Computed values

Crystal & Space group & Case & Method & Remark & Isotropic component of the aluminum-27 hyperfine interaction [MHz] & Axial part b of the aluminum-27 hyperfine interaction (A∥ = A_iso + 2b) [MHz] \\
\hline
wurtzite AlN & P63mc & Ca on Al's site next to a vacancy of N, charge -1, spin 1/2, about C1 symmetry, nucleus: Al with 4 N at 1.89 to 1.91 Å, 3.02 Å from the atom with the most spin & hybrid DFT (HSE06) & the isotropic part lacks core polarization & 13.7 & 1.21 \\